Computed values

- amorphous indium gallium oxide with an atomic In:Ga ratio of 1:5, O atom (bonded to 3 Ga; 3.81 Å from the defect) at interstitial H (charge -1; as a hydroxyl; nearest metals Ga at 2.6 Å, In at 2.7 Å, Ga at 2.8 Å, Ga at 2.9 Å and Ga at 3.2 Å): LAK on r2SCAN geometries (remark: such values missed their lab check; a learned potential made the glass; metals trap two of the electrons, and in HSE06 such forms are almost never as stable as charge +1; includes a lasting rearrangement of the glass) NQCC C_Q for ¹⁷O 4.20 MHz
- amorphous gallium zinc oxide with an atomic Ga:Zn ratio of 1:1, O atom (bonded to 3 Ga and 1 Zn; 2.87 Å from the defect) at interstitial H (charge +1; as a hydroxyl; nearest metals Zn at 2.2 Å, Zn at 2.5 Å, Ga at 2.7 Å, Zn at 2.7 Å and Ga at 2.8 Å): r²SCAN (remark: such values missed their lab check; a learned potential made the glass; includes a lasting rearrangement of the glass) NQCC C_Q for ¹⁷O 3.64 MHz, EFG asymmetry parameter η 0.70
- amorphous Ga-Zn oxide (Ga:Zn = 2:1), O atom (bonded to 3 Ga; 2.84 Å from the defect) at an O vacancy (charge 0; the missing O was bonded to 2 Ga and 1 Zn; nearest metals Ga at 1.5 Å, Ga at 1.6 Å, Zn at 3.3 Å, Ga at 3.3 Å and Ga at 3.5 Å): r²SCAN (remark: such values missed their lab check; a learned potential made the glass) NQCC C_Q for ¹⁷O 4.83 MHz, EFG asymmetry parameter η 0.30
- amorphous indium gallium oxide with an atomic In:Ga ratio of 2:1, O atom (bonded to 1 In and 2 Ga; 1.75 Å from the defect) at an O vacancy holding one H (charge +1; as H on metal; the missing O was bonded to 1 In and 2 Ga; nearest metals In at 1.6 Å, Ga at 1.9 Å, Ga at 3.2 Å, In at 3.2 Å and Ga at 3.3 Å): r²SCAN (remark: such values missed their lab check; a learned potential made the glass; includes a lasting rearrangement of the glass) NQCC C_Q for ¹⁷O 5.67 MHz, EFG asymmetry parameter η 0.23
- amorphous mixed oxide of indium, gallium and zinc in the atomic proportions 2:3:1, O atom (bonded to 2 In and 1 Ga; 3.28 Å from the defect) at interstitial H (charge +1; as a hydroxyl; nearest metals Ga at 2.5 Å, In at 2.6 Å, Ga at 2.7 Å, In at 2.9 Å and Ga at 2.9 Å): HSE06 on r2SCAN geometries (remark: such values missed their lab check; a learned potential made the glass) NQCC C_Q for ¹⁷O 5.82 MHz